Q: What does DFT-PBEsol give for oxygen-deficient tetragonal HfO2 (P42/nmc), 3.12% of O sites vacant with no charge compensation (lattice-matched to the (001) plane of the polar phase at -2% biaxial strain, in its own lowest-energy orientation, Hf32O62 supercell) (remark: not checked against measurements)?
A: The calculated band gap Eg (counting any defect levels) is 1.2 eV.

Task: estimate the DFT-HSE06 result for polar Pca2₁ Hf0.5Zr0.5O2 with cation-site Ta and anion-site N fractions of 12.5% and 6.25% respectively (0 GPa, Hf14Zr14Ta4O60N4 quasirandom supercell, single configuration) (remark: not checked against measurements).
Answer: calculated band gap Eg (counting any defect levels) 4.5 eV

Q: What does DFT-r2SCAN give for rocksalt-structured AlN with 16.7% of its cation sites taken by Mg and 16.7% by Ge (0 GPa, Al32Mg8Ge8N48 quasirandom supercell, single configuration) (remark: the same calculation in HSE06 missed its lab check)?
A: The calculated band gap Eg (counting any defect levels) is 3.0 eV.

Task: estimate the DD-PBE0 on r2SCAN+rVV10 geometries result for (Mg, Sb) co-doped anatase TiO2 (2 Mg_Ti + 4 Sb_Ti in 12 f.u.) (lowest-energy arrangement identified, zero stress, space group P-1) (remark: not checked against measurements).
Answer: calculated band gap Eg 5.0 eV

Task: estimate the HSE06 on r2SCAN+rVV10 geometries result for Gd-substituted Pbca HfO2 (antipolar orthorhombic), Gd/(all cations) = 12.5%, compensating O vacancy site fraction = 3.12% (on a (111) polar-phase template at -2% epitaxial strain, in its own energetically favored orientation, one Hf28Gd4O62 quasirandom configuration) (remark: not checked against measurements; 4f levels left out).
Answer: calculated band gap Eg (counting any defect levels) 5.6 eV

Q: What does HSE06 on r2SCAN+rVV10 geometries give for polar orthorhombic (Pca21) Hf0.5Zr0.5O2 with Sr on 3.12% of the cation sites and Ta on 6.25% of the cation sites (stress-free, one quasi-random Zr15Hf14Ta2SrO64 cell, uniform polarization reversal with oxygen crossing the cation planes, through Pbcm)?
A: The calculated band gap Eg (at the transition state) is 5.2 eV.

Task: estimate the HSE06 on r2SCAN+rVV10 geometries result for Ba-substituted polar orthorhombic Hf0.5Zr0.5O2 with Ba on 3.12% of cation sites and 1.56% of the O sites vacant to compensate it ((001) film, -1% biaxial strain, Zr16Hf15BaO63 SQS cell, homogeneous polarization switching with polar and spacer layers interchanged).
Answer: calculated band gap Eg (at the transition state) 5.5 eV

Task: estimate the DFT-PBEsol result for a perovskite SrHfO3 supercell of 8 formula units with 1 Hf replaced by Zn and another 2 by Nb (lowest-energy arrangement identified, zero stress, space group P-1) (remark: not checked against measurements).
Answer: calculated band gap Eg 2.3 eV